Computed values

- MnSn2SbO8 [Cmmm]: LDA near-Fermi-level density of states (DOS, window half-width ≈ 0.4 eV) 0.155 states/eV per atom, spin polarization near the Fermi level 89.54 %, maximum atom-resolved spin moment 3.547 μB
- Mg2Ag5Cu [Pbam, orthorhombic], Mg-site Zn (ZnMg), site fraction 1/8: HSE06 near-Fermi-level density of states (DOS, window half-width ≈ 0.4 eV) 0.240 states/eV per atom
- MgZrGa6 [P4/mmm, tetragonal], Ga-site Hg (HgGa) (site 2 of 2), site fraction 1/24: BEEF-vdW near-Fermi-level density of states (DOS, window half-width ≈ 0.4 eV) 0.383 states/eV per atom
- Ta4Nb4Ru [I4/mmm, tetragonal]: r2SCAN near-Fermi-level density of states (DOS, window half-width ≈ 0.4 eV) 0.993 states/eV per atom, alloy formation enthalpy from the I4/mmm parent compounds Ta8Ru and Nb8Ru 26.74 meV atom⁻¹